Calculated properties

AuAg9In2 [P4/mmm], neutral Au-on-In antisite, 24-atom cell by DFT-LDA (remark: doubtful) → density of states within about 0.4 eV of the Fermi level 0.270 states/eV per atom
trigonal ScCuSi (scandium copper silicide) [P31m] by GGA-PBEsol → density of states within about 0.4 eV of the Fermi level 0.250 states/eV per atom